Simulation summary

Q: What does r²SCAN+rVV10 give for NpH₂Br (space group R-3m)?
A: The normalized first moment of the occupied Br 4p projected density of states about the VBM is -3.70 eV.

Task: estimate the r²SCAN+rVV10 result for AuInSe₂ (space group I-42m).
Answer: normalized first moment of the occupied Se 4p projected density of states about the VBM -2.46 eV

Task: estimate the r²SCAN+rVV10 result for UTe₂I₂ (space group C2/m).
Answer: normalized first moment of the occupied Te 5p projected density of states about the VBM -2.06 eV, electron occupation of the 5p subshell per iodine atom 5.1 and normalized first moment of the occupied I 5p projected density of states about the VBM -2.35 eV

Task: estimate the r²SCAN+rVV10 result for KTlCaCl6 (space group P-31c).
Answer: normalized first moment of the occupied Cl 3p projected density of states about the VBM -0.84 eV

Q: What does r²SCAN+rVV10 give for La₂AgInSe₅ (space group Cmc2₁)?
A: The normalized first moment of the occupied In 5s projected density of states about the VBM is -6.27 eV, the electron occupation of the 5p subshell per indium atom is 1.7, the electron occupation of the 4p subshell per selenium atom is 4.6 and the normalized first moment of the occupied Se 4p projected density of states about the VBM is -2.29 eV.

Task: estimate the r²SCAN+rVV10 result for Rb2EuI4 (space group Pbam).
Answer: normalized first moment of the occupied I 5p projected density of states about the VBM -3.58 eV

Task: estimate the r²SCAN+rVV10 result for TlAgSn₂Cl₆ (space group P1).
Answer: normalized first moment of the occupied Sn 5s projected density of states about the VBM -4.52 eV, electron occupation of the 5p subshell per tin atom 1.4, electron occupation of the 3p subshell per chlorine atom 5.4 and normalized first moment of the occupied Cl 3p projected density of states about the VBM -2.57 eV

Task: estimate the r²SCAN+rVV10 result for Rb3CrPu2Te6 (space group C2/m).
Answer: normalized first moment of the occupied Pu 5f projected density of states about the VBM -0.65 eV, electron occupation of the 5s subshell per tellurium atom 1.7, normalized first moment of the occupied Te 5s projected density of states about the VBM -10.34 eV, electron occupation of the 5p subshell per tellurium atom 4.7 and normalized first moment of the occupied Te 5p projected density of states about the VBM -1.96 eV

Task: estimate the r²SCAN+U result for Rb3Ag2NpBr9 (space group P-3m1).
Answer: normalized first moment of the occupied Np 5f projected density of states about the VBM -2.23 eV, electron occupation of the 4p subshell per bromine atom 5.5 and normalized first moment of the occupied Br 4p projected density of states about the VBM -2.57 eV

Task: estimate the r²SCAN+rVV10 result for Rb₃ScCr₂Se₆ (space group C2/m).
Answer: normalized first moment of the occupied Se 4p projected density of states about the VBM -2.25 eV

Task: estimate the r²SCAN+rVV10 result for Rb₂BiAuCl₆ (space group P1).
Answer: normalized first moment of the occupied Au 5d projected density of states about the VBM -1.83 eV, electron occupation of the 3p subshell per chlorine atom 5.5 and normalized first moment of the occupied Cl 3p projected density of states about the VBM -2.15 eV

Q: What does r²SCAN give for YZn3As3 (space group Ama2)?
A: The normalized first moment of the occupied As 4p projected density of states about the VBM is -3.07 eV.

Q: What does r²SCAN give for AgGaCr4Se8 (space group F-43m)?
A: The normalized first moment of the occupied Cr 3d projected density of states about the VBM is -2.10 eV, the electron occupation of the 4p subshell per selenium atom is 4.6 and the normalized first moment of the occupied Se 4p projected density of states about the VBM is -2.93 eV.

Q: What does r²SCAN+rVV10 give for Rb₃Sr₂NpS₆ (space group C2/m)?
A: The normalized first moment of the occupied S 3p projected density of states about the VBM is -1.56 eV.

Task: estimate the r²SCAN+rVV10 result for ZnGa₂Te₃Se (space group P1).
Answer: normalized first moment of the occupied Te 5s projected density of states about the VBM -10.92 eV, electron occupation of the 5p subshell per tellurium atom 4.4, normalized first moment of the occupied Te 5p projected density of states about the VBM -2.38 eV, electron occupation of the 4p subshell per selenium atom 4.6 and normalized first moment of the occupied Se 4p projected density of states about the VBM -2.93 eV

Task: estimate the r²SCAN+rVV10 result for Ba3ThS7 (space group Imm2).
Answer: normalized first moment of the occupied S 3p projected density of states about the VBM -1.84 eV

Q: What does r²SCAN+rVV10 give for Cs3CaIn3I8 (space group R-3m)?
A: The normalized first moment of the occupied I 5p projected density of states about the VBM is -1.80 eV.

Task: estimate the r²SCAN+rVV10 result for K3PaSe4 (space group Cmmm).
Answer: normalized first moment of the occupied Se 4p projected density of states about the VBM -1.43 eV

Q: What does r²SCAN+rVV10 give for HgGa₄Sb₄Se (space group R3m)?
A: The normalized first moment of the occupied Sb 5s projected density of states about the VBM is -9.65 eV, the electron occupation of the 5p subshell per antimony atom is 3.4, the normalized first moment of the occupied Sb 5p projected density of states about the VBM is -2.97 eV, the electron occupation of the 4p subshell per selenium atom is 4.8 and the normalized first moment of the occupied Se 4p projected density of states about the VBM is -3.15 eV.

Task: estimate the r²SCAN+rVV10 result for AuIn₅Se₈ (space group C2).
Answer: normalized first moment of the occupied Se 4p projected density of states about the VBM -3.10 eV

Task: estimate the r²SCAN+U+rVV10 result for TlMgTiCl₆ (space group Cc).
Answer: normalized first moment of the occupied Cl 3p projected density of states about the VBM -3.11 eV

Q: What does r²SCAN+rVV10 give for Ba₃GeSe₅ (space group Pnma)?
A: The normalized first moment of the occupied Se 4p projected density of states about the VBM is -1.87 eV.

Q: What does r²SCAN+rVV10 give for RbInSnCl6 (space group P312)?
A: The normalized first moment of the occupied Sn 5s projected density of states about the VBM is -4.23 eV, the electron occupation of the 5p subshell per tin atom is 1.3, the electron occupation of the 3p subshell per chlorine atom is 5.5 and the normalized first moment of the occupied Cl 3p projected density of states about the VBM is -2.41 eV.

Task: estimate the r²SCAN+rVV10 result for AcPdI (space group R-3m).
Answer: normalized first moment of the occupied I 5p projected density of states about the VBM -3.61 eV

Q: What does r²SCAN+rVV10 give for Bi₂Se₂IBr (space group P3m1)?
A: The normalized first moment of the occupied I 5p projected density of states about the VBM is -1.75 eV, the electron occupation of the 4p subshell per bromine atom is 5.4 and the normalized first moment of the occupied Br 4p projected density of states about the VBM is -2.48 eV.

Task: estimate the r²SCAN result for TlV5Se8 (space group Cm).
Answer: normalized first moment of the occupied Se 4p projected density of states about the VBM -3.29 eV

Task: estimate the r²SCAN result for KLi₂AsS₄ (space group I-42m).
Answer: normalized first moment of the occupied S 3p projected density of states about the VBM -1.61 eV

Q: What does r²SCAN+rVV10 give for RbTbTe₂ (space group R-3m)?
A: The normalized first moment of the occupied Te 5p projected density of states about the VBM is -1.68 eV.

Q: What does r²SCAN+rVV10 give for HoTeI (space group Pmmn)?
A: The normalized first moment of the occupied I 5p projected density of states about the VBM is -2.26 eV.

Q: What does r²SCAN+rVV10 give for SbI₅Cl₆ (space group P-1)?
A: The normalized first moment of the occupied Cl 3p projected density of states about the VBM is -2.61 eV.

Task: estimate the r²SCAN+rVV10 result for KNaGe2Cl6 (space group C2/c).
Answer: normalized first moment of the occupied Cl 3p projected density of states about the VBM -2.30 eV

Task: estimate the r²SCAN+rVV10 result for BaPrCuTe₃ (space group Cmcm).
Answer: normalized first moment of the occupied Te 5s projected density of states about the VBM -10.75 eV, electron occupation of the 5p subshell per tellurium atom 4.9 and normalized first moment of the occupied Te 5p projected density of states about the VBM -2.37 eV